DFT results

tetragonal YSi2(001) covered by tetragonal TiGa3(001)
functional: r2SCAN+rVV10
ideal work of separation: 2.36 J/m^2
shortest film–substrate distance: 2.39 Å
contact potential difference Φ(film) − Φ(substrate): -0.16 eV